{"formula": "Ru2Co2Ni", "sg": "R3m", "xc": "DFT (PBEsol)", "remark": "doubtful", "density of states within about 0.2 eV of the Fermi energy [states/eV per atom]": 1.294, "spin polarization around the Fermi energy [%]": -26.60}